r2SCAN meta-GGA predicts that a Hf2InN3Na2O2(10-17) slab (R-3m) has a surface energy γ of 1.4 J m⁻².

r2SCAN+U predicts that O5Sr2W (P2_12_12_1) has a cell volume per atom of 14 Å³ per atom.

r2SCAN meta-GGA gives the (011) surface of Li2InAl (Pmma) a surface energy γ of 0.6 J m⁻².

DFT (PBEsol) gives an AlCoFe4Si4(11-20) slab (R3m) a surface energy γ of 2.1 J m⁻².

r2SCAN meta-GGA predicts that ErHgSn (P6_3/mmc) has a modulus of rigidity of 33 GPa and a Young's modulus of elasticity of 86 GPa.

HSE06+D3 gives PbSb3OSe3SF (C2/m) a formation enthalpy of -0.8 eV/atom.

r2SCAN meta-GGA predicts that BeGa2N4Th (P3_121) has a modulus of rigidity of 98 GPa and a Young's modulus of elasticity of 249 GPa.

r2SCAN meta-GGA predicts that germania (P-31m) has a modulus of rigidity of 152 GPa and a Young's modulus of elasticity of 381 GPa. Experimentally, GeO2 (amorphous) has a shear modulus of 18 GPa and a Young's modulus of 43.1 GPa.

DFT (PBEsol) gives Sc3S4 (Cmmm) a cell volume per atom of 19 Å³ per atom.

the Boltzmann equation for a metal (r2SCAN, scaled by Ziman's formula, with PBEsol's spin-orbit correction) predicts that Au2Pd7Y3 (Cmmm) (spin-orbit: if heavy) has a phonon-limited resistivity at 77 K from the Ziman formula (r2SCAN, including any spin-orbit correction) of 1.16 μΩ·cm.

HSE06 hybrid DFT gives FO4PSn (Pnma) a theoretical band gap of 5.0 eV.

r2SCAN meta-GGA predicts that Cu2HgSe4Si (I-42m) has a formation enthalpy of -0.4 eV/atom.

HSE06 hybrid DFT predicts that PbS6SnSrTi (P2_1/m) has a theoretical band gap of 1.3 eV.

r2SCAN meta-GGA gives an AlGaGeSiTc2(110) slab (P4mm) a work function φ of 4.3 eV.

r2SCAN+rVV10 gives CoTe5 (P-3m1) a cell volume per atom of 27 Å³ per atom.

r2SCAN+U predicts that Mg6NiO8 (Fm-3m) has a relative weight of four-phonon processes in the scattering of heat-conducting phonons at 300 K (r2SCAN+U Boltzmann transport) of 3.5 %.

r2SCAN meta-GGA predicts that KNZn (P6_3/mmc) has a formation enthalpy of 0.0 eV/atom.

rev-vdW-DF2 predicts that As2NbSe2 (R-3m) has a cell volume per atom of 22 Å³ per atom.

HSE06 hybrid DFT predicts that CuF4Zn (C2/m) (temperature: 300) has a relative contribution of four-phonon processes to the scattering of heat-carrying modes at 300 K, from the Boltzmann transport equation with HSE06 of 9.8 % and a Λ_50 at 300 K (phonon BTE, HSE06) of 11.2 nm.

r2SCAN meta-GGA gives BiCu3S4 (Pmn2_1) a transport spin polarization (negative if minority spins dominate) of 0.00 %, a minimum directional plasma frequency of 1.90 eV, a largest principal value of the plasma frequency tensor of 2.55 eV, a ρλ product of 25.5 10⁻¹⁶ Ω m², a product of bulk resistivity and mean free path along the most favourable axis of 18.7 10⁻¹⁶ Ω m² and a resistivity–mean free path product along the least favorable axis of 31.4 10⁻¹⁶ Ω m².

r2SCAN meta-GGA predicts that Al3Ca3Ge3KO14 (Cm) has a modulus of rigidity of 46 GPa and a Young's modulus of elasticity of 118 GPa.

r2SCAN meta-GGA predicts that ThMg3Ru4 (R-3m) has a net magnetization of 0.0 μ_B/atom.

DFT (PBEsol) predicts that BeGeHf (P-6m2) has a density of 10.00 g/cc, an energy above the lowest-energy combination of other phases of -73 meV per atom and a total density of states (TDOS) at E_F of 0.09 per eV per atom.

r2SCAN+rVV10 gives a Be3Se4Zn(010) slab (Pmn2_1) a surface energy γ of 0.6 J m⁻².

r2SCAN+rVV10 predicts that Mg3BiSb5 (R3m) has a net magnetization of 0.0 μ_B/atom.

r2SCAN+rVV10 gives HgMgP4Sn2 (I-4) a density of 4.88 g/cc, an energy above the lowest-energy combination of other phases of 43 meV per atom and a cohesive energy of 3.16 eV/atom.

r2SCAN+rVV10 predicts that a P3Pd2S(100) slab (C2/c) has an ionisation energy of 5.7 eV.

r2SCAN meta-GGA gives Cd2GeP4Sn (I-4) a formation enthalpy of -0.2 eV/atom.

r2SCAN meta-GGA gives N3ThV (R3c) (temperature: 300) a lattice thermal conductivity along [001] at 300 K obtained by solving the BTE with r2SCAN force constants of 5.17 W m-1 K-1.

r2SCAN meta-GGA gives the (010) surface of NaFeS2 (C2/c) an ionisation energy of 5.5 eV.

r2SCAN, for the best-conducting or the mean polarisation gives Ca4IrIn (C2/c) (remark: above a zero of ε1 at 0.46 eV that is too damped to count) an energy of the first plasmon for the polarisation of highest conductivity or averaged over polarisations of 10.54 eV.

r2SCAN+rVV10 predicts that PoTe (Fm-3m) has a density of 8.18 g/cc, an energy above the lowest-energy combination of other phases of 35 meV per atom, a cohesive energy of 2.45 eV/atom and a total density of states (TDOS) at E_F of 0.55 per eV per atom.